Calculated properties

the aqueous cleavage of the Si-N bond of Si(NH2)3-N(CH3)SiH3 (a cluster model of SiCN) by acid hydrolysis with H3O⁺, 3 further explicit waters, etchant at 1 mol/L, associative path; ωB97M-V/SMD//B3LYP-D4 (remark: this method missed its lab check); Gibbs energy of the seventh transition state relative to the separated reactants (Si-N breaks, 25 °C) -56.4 kJ/mol; product-complex free energy at 25 °C, referenced to the free reactants -140.8 kJ/mol
wet-etch step in which HF in water breaks the Si-N bond of the SiCN cluster model Si(CH3)(NH2)2-NHSiH3, 3 further explicit waters, etchant at 1 mol/L, associative path; ωB97M-V/C-PCM//B3LYP-D4 (remark: this method missed its lab check); Gibbs energy of the seventh transition state relative to the separated reactants (Si-N breaks, 25 °C) 5.1 kJ/mol; product-complex free energy at 25 °C, referenced to the free reactants -62.7 kJ/mol